DFT results

Calculations on the Zn_Si defect in 4H-SiC in P6_3mc (4H polytype, hexagonal (h) Si site, charge -2, no free-carrier scattering, averaged over directions) with PBEsol (partly with r²SCAN force constants) + T-matrix and Boltzmann transport (remark: the same calculation in r2SCAN missed its lab check on dopants that give free carriers; the defect's scattering is probably a little low; from a small supercell, whose images affect the defect strongly) yield a threshold defect concentration (lowering the lattice thermal conductivity at 300 K by 10%) of 2.5e+18 cm⁻³ and a threshold defect concentration (lowering the lattice thermal conductivity at 300 K by 50%) of 7.1e+19 cm⁻³.

Calculations on the In_Al defect in sapphire (Al2O3) (charge -2, In relaxed off the site, no free-carrier scattering, averaged over directions) with r²SCAN + T-matrix and Boltzmann transport (remark: this method missed its lab check on dopants that give free carriers; the defect's scattering is probably a little low; may not be converged in the phonon mesh) yield a threshold defect concentration (lowering the lattice thermal conductivity at 300 K by 10%) of 1.3e+19 cm⁻³ and a threshold defect concentration (lowering the lattice thermal conductivity at 300 K by 50%) of 2.2e+20 cm⁻³.

Calculations on the O_C defect in C in Fd-3m (charge -2, no free-carrier scattering) with HSE06 (partly with r²SCAN force constants) + T-matrix and Boltzmann transport (remark: the same calculation in r2SCAN missed its lab check on dopants that give free carriers; from a small supercell, whose images affect the defect strongly) yield a threshold defect concentration (lowering the lattice thermal conductivity at 300 K by 10%) of 1.7e+18 cm⁻³ and a threshold defect concentration (lowering the lattice thermal conductivity at 300 K by 50%) of 2.4e+19 cm⁻³.

Calculations on a vacant As lattice site in zinc-blende GaAs in F-43m (charge +3, no free-carrier scattering) with HSE06 (partly with r²SCAN force constants) + T-matrix and Boltzmann transport (remark: the same calculation in r2SCAN missed its lab check on dopants that give free carriers; the defect's scattering is probably a little low; a lower structure may have been missed; this charge state may not be the stable one) yield a threshold defect concentration (lowering the lattice thermal conductivity at 300 K by 10%) of 3.4e+18 cm⁻³ and a threshold defect concentration (lowering the lattice thermal conductivity at 300 K by 50%) of 4.6e+19 cm⁻³.

Calculations on the Zn_i defect in diamond cubic Si in Fd-3m (neutral) with r²SCAN + T-matrix and Boltzmann transport (remark: this method missed its lab check) yield a threshold defect concentration (lowering the lattice thermal conductivity at 300 K by 10%) of 3.5e+18 cm⁻³ and a threshold defect concentration (lowering the lattice thermal conductivity at 300 K by 50%) of 7.9e+19 cm⁻³.

Calculations on interstitial F in BN in F-43m (charge +1, no free-carrier scattering) with PBEsol (partly with r²SCAN force constants) + T-matrix and Boltzmann transport (remark: the same calculation in r2SCAN missed its lab check on dopants that give free carriers; the defect's scattering is probably a little low; from a small supercell, whose images affect the defect strongly) yield a threshold defect concentration (lowering the lattice thermal conductivity at 300 K by 10%) of 8.5e+18 cm⁻³ and a threshold defect concentration (lowering the lattice thermal conductivity at 300 K by 50%) of 1.3e+20 cm⁻³.

With r²SCAN + T-matrix and Boltzmann transport, we obtain for the Gd_Al defect in wurtzite AlN in P6_3mc (neutral, averaged over directions) (remark: this method missed its lab check) a threshold defect concentration (lowering the lattice thermal conductivity at 300 K by 10%) of 1.4e+18 cm⁻³ and a threshold defect concentration (lowering the lattice thermal conductivity at 300 K by 50%) of 3.7e+19 cm⁻³.

With r²SCAN + T-matrix and Boltzmann transport, we obtain for the H_O defect in ZnInGaO4 (zinc indium gallium oxide) in R3m (ordered model, (1 Ga + 3 Zn)-coordinated O site, charge +1, no free-carrier scattering, averaged over directions) (remark: this method missed its lab check on dopants that give free carriers; the defect's scattering is probably a little low; the real, disordered material conducts heat much less well) a threshold defect concentration (lowering the lattice thermal conductivity at 300 K by 10%) of 4.3e+19 cm⁻³.